Computed values

| Formula | Symmetry | System | Method | Calculated band gap [eV] | measured |
|---|---|---|---|---|---|
| In2O3 | Cmc2_1 | -1.5% biaxial strain in the (001) plane | evGW0@r2SCAN | 3.0 | In2O3 (Ia-3): optical gap 3.75 eV (direct, undoped) |